Simulation summary

DFT-r2SCAN gives a Sb_Sn center in CrSnO₂ in P6₃/mmc (1 in 8) an energy of substitution of 0.5 eV.